1. MgCd2InPd6Si2 in R3m: HSE03 density of states within about 0.4 eV of the Fermi energy 0.305 states/eV per atom